DFT results

At the HSE06 hybrid DFT level, Fe on the Al site (Fe$_\text{Al}$) in gamma-titanium aluminide (25% Fe-doped) (remark: doubtful: the cells may be in different spin or electronic states, so their differences needn't come from the stated change) shows a density of electronic states g(E) within roughly 0.4 eV on either side of the Fermi level of 0.392 states/eV per atom.
At the r2SCAN meta-GGA level, Al on the Sb site (Al$_\text{Sb}$) in cubic BiZr$_{6}$Sb in Pm$\bar{3}$ (1/8 substitution) shows a density of electronic states g(E) within roughly 0.4 eV on either side of the Fermi level of 1.241 states/eV per atom.
According to r2SCAN meta-GGA, a neutral Ni interstitial in Y8Ni in P-62m (27-atom cell) has a density of electronic states g(E) within roughly 0.4 eV on either side of the Fermi level of 1.165 states/eV per atom.
At the DFT (PBEsol) level, Bi on the Nb site (Bi$_\text{Nb}$) in trigonal NbB$_{2}$ (niobium diboride) in P$\bar{3}$m1 (1/18 substitution) shows a density of electronic states g(E) within roughly 0.4 eV on either side of the Fermi level of 0.338 states/eV per atom.
According to r2SCAN+SOC, YFe2GeP in I4mm has a density of electronic states g(E) within roughly 0.4 eV on either side of the Fermi level of 0.596 states/eV per atom.
At the rev-vdW-DF2 level, Pd on the Pt site (Pd$_\text{Pt}$) in hexagonal Pt$_{2}$YGe in P6$_{3}$/mmc (1/16 substitution) shows a density of electronic states g(E) within roughly 0.4 eV on either side of the Fermi level of 0.407 states/eV per atom.
At the r2SCAN+SOC level, Na on the Rb site (Na$_\text{Rb}$) in orthorhombic RbCuF$_{3}$ (rubidium copper trifluoride) in Cmmm (1/6 substitution) shows a density of electronic states g(E) within roughly 0.4 eV on either side of the Fermi level of 0.306 states/eV per atom.
According to DFT-LDA, Mn on the Co site (Mn$_\text{Co}$) in orthorhombic CoRu$_{3}$NbTi$_{3}$ in Amm2 (1/4 substitution) has a density of electronic states g(E) within roughly 0.4 eV on either side of the Fermi level of 0.688 states/eV per atom, a spin polarisation of the electronic states near the Fermi level of 4.77 %, a total spin magnetic moment of the cell of 2.357 Bohr magnetons and a maximum site-projected spin moment of 1.030 Bohr magnetons.
At the HSE06 hybrid DFT level, a neutral In-on-Ba antisite (In$_\text{Ba}$) (site 1 of 3) in monoclinic In$_{2}$Ba$_{4}$O in P2$_{1}$/m (28-atom host supercell) shows a density of electronic states g(E) within roughly 0.4 eV on either side of the Fermi level of 0.583 states/eV per atom.
According to v2-sregTM, monoclinic Ti$_{4}$Si$_{3}$Ge in P2/m has a density of electronic states g(E) within roughly 0.4 eV on either side of the Fermi level of 0.577 states/eV per atom.
According to rev-vdW-DF2, Ga substituting for B (site 1 of 3) in hP12-WB2 in P63/mmc (12.5% Ga) has a density of electronic states g(E) within roughly 0.4 eV on either side of the Fermi level of 0.377 states/eV per atom.
At the r2SCAN+SOC level, a neutral Sn interstitial in LaSnSe in I4/mmm (30-atom cell) shows a density of electronic states g(E) within roughly 0.4 eV on either side of the Fermi level of 0.252 states/eV per atom.
At the DFT (PBEsol) level, CsCl-type cobalt monosilicide in Pm$\bar{3}$m shows a density of electronic states g(E) within roughly 0.4 eV on either side of the Fermi level of 0.690 states/eV per atom, a spin polarisation of the electronic states near the Fermi level of -36.44 % and a maximum site-projected spin moment of 0.502 Bohr magnetons.
According to r2SCAN+D3(BJ), Se on the S site (Se$_\text{S}$) (site 2 of 8) in trigonal VMo$_{2}$TiS$_{8}$ in P3m1 (1/24 substitution) has a density of electronic states g(E) within roughly 0.4 eV on either side of the Fermi level of 0.193 states/eV per atom, a spin polarisation of the electronic states near the Fermi level of -20.77 %, a total spin magnetic moment of the cell of 2.898 Bohr magnetons and a maximum site-projected spin moment of 0.988 Bohr magnetons.
At the DFT-LDA level, tetragonal BiLa$_{2}$O$_{2}$ in I4/mmm shows a density of electronic states g(E) within roughly 0.4 eV on either side of the Fermi level of 0.159 states/eV per atom.
According to r2SCAN-L, a neutral Ti vacancy (V$_\text{Ti}$) (site 3 of 3) in tetragonal Fe$_{4}$Ti$_{3}$Zr in P4/mmm (32-atom host supercell) (remark: doubtful) has a density of electronic states g(E) within roughly 0.4 eV on either side of the Fermi level of 0.527 states/eV per atom.
According to optB88-vdW, a neutral Sn vacancy (V$_\text{Sn}$) (5-fold site) in tetragonal BiSn$_{3}$Mg$_{4}$Sr$_{2}$ in P$\bar{4}$m2 (30-atom host supercell) (remark: doubtful) has a density of electronic states g(E) within roughly 0.4 eV on either side of the Fermi level of 0.301 states/eV per atom.
At the DFT (PBEsol) level, HfPtNiZn in F-43m shows a density of electronic states g(E) within roughly 0.4 eV on either side of the Fermi level of 0.586 states/eV per atom.
According to HISS, Au substituting for Sn in Ti3Sn in Pm-3m (1 in 8) has a density of electronic states g(E) within roughly 0.4 eV on either side of the Fermi level of 0.806 states/eV per atom.
At the HSE12 level, a neutral Mg-on-Ca antisite (Mg$_\text{Ca}$) (next to 3 Ag, 6 Ca and 5 Mg) in monoclinic AgMg$_{2}$Ca$_{3}$ in C2/m (36-atom host supercell) shows a density of electronic states g(E) within roughly 0.4 eV on either side of the Fermi level of 0.577 states/eV per atom.
At the HISS level, orthorhombic Ga$_{3}$CuIr$_{4}$ in Fmmm shows a density of electronic states g(E) within roughly 0.4 eV on either side of the Fermi level of 0.193 states/eV per atom.
According to DFT-LDA, Zn substituting for Fe in Ba3Fe2SnO9 in P4/mmm (1 in 4) has a density of electronic states g(E) within roughly 0.4 eV on either side of the Fermi level of 0.265 states/eV per atom, a total spin magnetic moment of the cell of 10.03 Bohr magnetons and a maximum site-projected spin moment of 2.741 Bohr magnetons.
At the DFT-LDA level, Sn on the Ge site (Sn$_\text{Ge}$) (site 2 of 2) in orthorhombic La$_{5}$Ge$_{2}$Te in Fmmm (1/8 substitution) shows a density of electronic states g(E) within roughly 0.4 eV on either side of the Fermi level of 1.115 states/eV per atom.
According to DFT (PBEsol), monoclinic Ru$_{2}$Ta$_{16}$C$_{9}$ in C2/m (middle dopant pair) has a density of electronic states g(E) within roughly 0.4 eV on either side of the Fermi level of 0.383 states/eV per atom.
According to r2SCAN+rVV10, Fe on the Mn site (Fe$_\text{Mn}$) in tetragonal Ag$_{3}$MnSe$_{4}$ in I$\bar{4}$2m (1/4 substitution) has a density of electronic states g(E) within roughly 0.4 eV on either side of the Fermi level of 0.576 states/eV per atom, a spin polarisation of the electronic states near the Fermi level of 41.37 %, a total spin magnetic moment of the cell of 9.494 Bohr magnetons and a maximum site-projected spin moment of 3.492 Bohr magnetons.
At the r2SCAN meta-GGA level, a neutral Sc vacancy (V$_\text{Sc}$) (next to 2 P, 1 S and 3 Se) in monoclinic Sc$_{4}$PSe$_{2}$S in P2/m (32-atom host supercell) shows a density of electronic states g(E) within roughly 0.4 eV on either side of the Fermi level of 0.409 states/eV per atom.
According to WC, Al substituting for Zn in Mg5Zn in R32 (1 in 8) has a density of electronic states g(E) within roughly 0.4 eV on either side of the Fermi level of 0.340 states/eV per atom.
At the DFT (PBEsol) level, tetragonal Ir$_{4}$Ti$_{4}$Zr$_{5}$ in I4/m shows a density of electronic states g(E) within roughly 0.4 eV on either side of the Fermi level of 1.019 states/eV per atom.
According to DFT (PBEsol), a neutral Rh vacancy (site 3 of 3) in Y4Rh3Pt in P4/mmm (32-atom cell) has a density of electronic states g(E) within roughly 0.4 eV on either side of the Fermi level of 0.501 states/eV per atom.
At the r2SCAN meta-GGA level, a neutral Ti-on-Hf antisite (Ti$_\text{Hf}$) in tetragonal Ti$_{3}$HfN$_{4}$ in I4/mmm (32-atom host supercell) shows a density of electronic states g(E) within roughly 0.4 eV on either side of the Fermi level of 0.424 states/eV per atom.
At the WC level, In on the Sn site (In$_\text{Sn}$) in cubic SnCu$_{4}$Ag in F$\bar{4}$3m (1/4 substitution) shows a density of electronic states g(E) within roughly 0.4 eV on either side of the Fermi level of 0.370 states/eV per atom.
According to HSE06 hybrid DFT, Ga on the Au site (Ga$_\text{Au}$) in orthorhombic Ag$_{2}$Au in Fddd (1/8 substitution) has a density of electronic states g(E) within roughly 0.4 eV on either side of the Fermi level of 0.237 states/eV per atom.